First-principles data

## Ba2Ag9Al8 (space group R-3m)
DFT-PBEsol results
density: 6.71 g/cm^3
DOS(E_F): 0.42 per eV per atom

## orthorhombic Li2CoSiO4 (space group Pmn21)
DFT (r2SCAN) results
density: 3.39 g/cm^3
signed distance to the hull of all other phases (positive above): 4 meV per atom
cohesive energy per atom: 5.33 eV atom⁻¹

## Sc5NiTl2Sn (space group Cmcm)
DFT (r2SCAN) results
density: 6.85 g/cm^3
signed distance to the hull of all other phases (positive above): 11 meV per atom
cohesive energy per atom: 4.08 eV atom⁻¹
DOS(E_F): 0.64 per eV per atom

## tetragonal BaMg4Ge2 (space group P42/mnm)
DFT (r2SCAN) results
density: 3.72 g/cm^3
signed distance to the hull of all other phases (positive above): 43 meV per atom
cohesive energy per atom: 2.76 eV atom⁻¹
DOS(E_F): 0.36 per eV per atom

## rhombohedral Y4AsP2 (space group R-3m)
r2SCAN+rVV10 results
density: 4.59 g/cm^3
signed distance to the hull of all other phases (positive above): 38 meV per atom
cohesive energy per atom: 5.50 eV atom⁻¹
DOS(E_F): 0.32 per eV per atom

## Co3InGe2 (space group P6/mmm)
DFT (r2SCAN) results
density: 8.43 g/cm^3
signed distance to the hull of all other phases (positive above): 21 meV per atom
cohesive energy per atom: 4.11 eV atom⁻¹
DOS(E_F): 0.61 per eV per atom

## orthorhombic Sc2Ni3B6 (space group Cmmm)
DFT-PBE results
density: 5.14 g/cm^3
signed distance to the hull of all other phases (positive above): 16 meV per atom
cohesive energy per atom: 6.03 eV atom⁻¹
DOS(E_F): 0.43 per eV per atom

## rhombohedral K4CuAs2 (space group R-3m)
DFT-PBE results
density: 2.40 g/cm^3
signed distance to the hull of all other phases (positive above): 36 meV per atom
cohesive energy per atom: 2.18 eV atom⁻¹
DOS(E_F): 0.36 per eV per atom

## CsAuTe (space group Pmma)
DFT (r2SCAN) results
density: 6.18 g/cm^3
signed distance to the hull of all other phases (positive above): -71 meV per atom
cohesive energy per atom: 2.96 eV atom⁻¹

## RbCu2I2Br (space group Cmcm)
r2SCAN+rVV10 results
density: 4.76 g/cm^3
signed distance to the hull of all other phases (positive above): 43 meV per atom
cohesive energy per atom: 2.99 eV atom⁻¹

## Ba2AuSbO3 (space group P3m1)
r2SCAN+rVV10 results
density: 5.72 g/cm^3
cohesive energy per atom: 4.57 eV atom⁻¹

## tetragonal Cs4Cu2Cd5Se8 (space group P-42m)
r2SCAN+rVV10 results
density: 5.61 g/cm^3
cohesive energy per atom: 2.99 eV atom⁻¹

## Ti2NiAl3 (space group Cmcm)
DFT (r2SCAN) results
density: 4.41 g/cm^3
signed distance to the hull of all other phases (positive above): -3 meV per atom
cohesive energy per atom: 4.68 eV atom⁻¹
DOS(E_F): 0.33 per eV per atom

## tetragonal Hf9Os8Pd2 (space group I4/mmm)
DFT-PBE results
density: 16.88 g/cm^3
signed distance to the hull of all other phases (positive above): 8 meV per atom
cohesive energy per atom: 7.64 eV atom⁻¹
DOS(E_F): 0.20 per eV per atom

## FeMoO(PO4) (space group P4122)
r2SCAN+U results
density: 4.52 g/cm^3
signed distance to the hull of all other phases (positive above): 8 meV per atom

## orthorhombic VFeP (space group Pnma)
DFT-PBE results
density: 6.67 g/cm^3
signed distance to the hull of all other phases (positive above): -181 meV per atom
cohesive energy per atom: 5.42 eV atom⁻¹
DOS(E_F): 0.42 per eV per atom